Simulation summary

Formula & Symmetry & System & Functional & Remark & net magnetic moment of the simulation cell (spin only) [μB] & Maximum local spin moment [μB] \\
\hline
GaS & P6$_{3}$mc, #186 & phosphorus replacing sulfur (P$_{S}$) (site 1 of 4), on 1 of 24 sublattice sites & r²SCAN+D4 & doubtful & 0.122 & 0.033 \\
LiBaF$_{3}$ & Pm$\bar{3}$m, #221 & cobalt replacing lithium (Co$_{Li}$), on 1 of 8 sublattice sites & revPBE & - & 2 & 1.853 \\
Ba$_{2}$SrWO$_{6}$ & R$\bar{3}$, #148 & neutral vacancy on the barium sublattice (V$_{Ba}$), 30-site supercell & DFT (PBEsol) & - & 1.994 & 0.266 \\
PbSi$_{2}$C$_{3}$ & P6$_{3}$mc, #186 & boron replacing carbon (B$_{C}$) (next to 1 Si), on 1 of 18 sublattice sites & DFT (PBEsol) & doubtful & 0.207 & 0.032 \\